Calculated properties

Formula  Symmetry  Case  Method  Remark  Result
La3SiTe2  Fddd  -  hybrid DFT (HSE06)  -  calculated E_gap with SO coupling 0.00 eV
C14H16N2O2S4  P21/c  -  r²SCAN with spin–orbit coupling  -  energy separation of the spin-split valence bands 0.00 meV; spin-splitting coefficient α_VB 0.00 eV Å; conduction-electron spin splitting 0.00 meV; SOC-induced spin-splitting parameter α (conduction band) 0.00 eV Å
SrCaMg2F8  I-4  -  DFT (r2SCAN)  -  energy separation ΔE to the next valence band 0.00 eV
K4NpPu3O8  R-3m  -  r²SCAN+U  -  absolute value of the spin moment μ_S at the Np site (SOC included) 3.24 μB; absolute value of the spin moment μ_S at the Pu site (SOC included) 4.25 μB; total m_s (with SOC) 8.73 μB per formula unit
Y2S3  Pnma  -  DFT (r2SCAN)  -  elastic constant C44 53.1 GPa; elastic constant C55 45.5 GPa; elastic constant C66 41.7 GPa
Sc2Ga3Sn3  Pmmm  recoil-free γ-ray resonance absorption by tin-119  DFT (r2SCAN)  -  average Mössbauer isomer shift (IS) referenced to CaSnO3 or SnO2 2.19 mm/s
Cs3Sb2I6Cl3  P-3m1  -  r²SCAN+rVV10  -  formation enthalpy -1.2 eV per atom
CsFeTiSe3  P21/m  -  hybrid DFT (HSE06)  -  calculated band gap 1.0 eV
Dy5Mg24  I-43m  -  DFT (r2SCAN)  -  elastic constant C11 83.2 GPa; elastic constant C12 21.2 GPa; elastic constant C44 20.1 GPa
Sr6Ca12Mg  R-3  -  DFT (r2SCAN)  -  average QTAIM charge of Sr 0.77 e; average QTAIM charge of Mg -3.22 e
CaI2·2H2O  C2/m  -  r²SCAN+rVV10  -  hole effective mass at 17° from the a axis 0.50 m_e; m_h at 17° to the (001) plane normal 1.4 m_e; m_h* (∥ b) 17 m_e
Mn4SnS8  R-3m  -  DFT (r2SCAN)  -  bulk modulus B_0 42 GPa
LaScSi3  Cmcm  -  DFT (r2SCAN)  -  width of the energy range where the principal components of Re ε differ in sign 0.00 eV; ⟨ε_2^inter⟩ (800–2500 nm) 41
CePrO2Te  I4mm  -  hybrid DFT (HSE06)  4f levels left out  calculated band gap 2.5 eV
TaVRhPt  Pmmm  -  DFT (r2SCAN)  -  total magnetic moment per atom 0.0 μ_B/atom
Cs2KGaCl6  Fm-3m  -  r²SCAN+rVV10  -  average volume per atom 30 A^3/atom